adsorbed CNC(CH2)NC on Ru(0001)
functional: rev-vdW-DF2
shortest bond from adsorbate C to surface Ru: 2.00 Å
shortest bond from adsorbate N to surface Ru: 2.15 Å
longest C-N bond length within the adsorbate: 1.40 Å
C-C bond length within the adsorbate: 1.46 Å
C-H bond length within the adsorbate: 1.09 Å